First-principles data

reaction Ru(cymene)(chd)* + O* → Ru(cymene)* + cyclo[CH(O)CH2CH2CHCHCH]* on Ru(10-15), chd: 1,3-cyclohexadiene, cymene: p-cymene
functional: harmonic transition-state theory on rev-vdW-DF2
remark: this method missed its lab check on barriers; the barrier may be far too high, as the path may not begin at the reactant's lowest pose
log10(k_f/s⁻¹) at 200 °C, per site at unit coverages: -16.8
log10(k_f/s⁻¹) at 300 °C, per site at unit coverages: -11.5
log10(k_f/s⁻¹) at 400 °C, per site at unit coverages: -7.8
log10 of the site-normalized backward rate constant in s⁻¹ at unit coverages, 300 °C: -5.2

SiH₄* + Cl* → SiH₃* + HCl* on Rh(111) predosed to 4.0 Cl per nm², in-plane cell area 1.01 nm²
functional: harmonic transition-state theory on r2SCAN+rVV10//rev-vdW-DF2
remark: the same calculation in rev-vdW-DF2 missed its lab check on clean surfaces' barriers; an adsorbed state may be short-lived; it may split as it lands; the saddle has no imaginary mode on a rigid slab; a lower path, on which other bonds change too, may exist; DFT didn't follow the whole path; the slab's lower magnetic state isn't used
log10(k_f/s⁻¹) at 200 °C, per site at unit coverages: 9.5
log10(k_f/s⁻¹) at 300 °C, per site at unit coverages: 10.0
log10(k_f/s⁻¹) at 400 °C, per site at unit coverages: 10.3

MoN_ads → Mo_ads + N_ads on the (111) surface of molybdenum
functional: harmonic transition-state theory on rev-vdW-DF2
remark: this method missed its lab check on barriers
log10 k_f(200 °C) in s⁻¹: 4.6
log10 k_f(300 °C) in s⁻¹: 6.0
log10 k_f(400 °C) in s⁻¹: 7.1
log10 of the site-normalized backward rate constant in s⁻¹ at unit coverages, 300 °C: 3.2

MoO₂Cl* → MoO₂* + Cl* on the Si-terminated (101̄1) surface of hexagonal MoSi₂
functional: harmonic transition-state theory on optB88-vdW//rev-vdW-DF2
remark: the same calculation in rev-vdW-DF2 missed its lab check on barriers
log10 k_f(200 °C) in s⁻¹: 5.8
log10 k_f(300 °C) in s⁻¹: 6.9
log10 k_f(400 °C) in s⁻¹: 7.7
log10 of the site-normalized backward rate constant in s⁻¹ at unit coverages, 300 °C: 6.4

the reaction AlHCl2* → AlHCl* + Cl* on Ir(111)
functional: harmonic transition-state theory on rev-vdW-DF2
remark: this method missed its lab check on barriers; a bond is so stretched that an adsorbate may be little more than its pieces
log10 k_f(200 °C) in s⁻¹: 9.2
log10 k_f(300 °C) in s⁻¹: 9.8
log10 k_f(400 °C) in s⁻¹: 10.3
log10 of the site-normalized backward rate constant in s⁻¹ at unit coverages, 300 °C: 10.2